Calculated properties

## MgInAsSe [Pmm2]
HSE06 results
calculated band gap: 1.2 eV

## Th3LaTe4 [P4/mmm]
r2SCAN+rVV10 results
formation energy: -1.4 eV/atom

## AlY2TeSeBr3Cl2 [C2]
Meep, on r2SCAN with the gap of HSE06 results
extinction ratio of the wire grid at 193 nm: 48.0 dB
WGP transmittance at 193 nm: 27 %

## Mn2Cr6Li21Si16H2F17 [I4/mmm]
r2SCAN results
volume: 10 Å³/atom

## Si28B4C31 [P-43m]
r2SCAN results
bulk modulus K: 224 GPa

## chalcopyrite silver indium telluride, temperature: 300
HSE06 results
c-axis lattice thermal conductivity at room temperature from the Boltzmann transport equation with HSE06: 2.40 W/mK
experiment: thermal conductivity 0.015 W/(cm K) (chalcopyrite)

## Ca2MgZn4ON4 [P21/m]
Meep, on r2SCAN with the gap of HSE06 results
extinction ratio of the wire grid at 193 nm: 39.6 dB
WGP transmittance at 193 nm: 26 %

## PdTl2As4Se6S2 [Cm], (100) surface
r2SCAN+rVV10 results
specific surface energy: 0.2 J m⁻²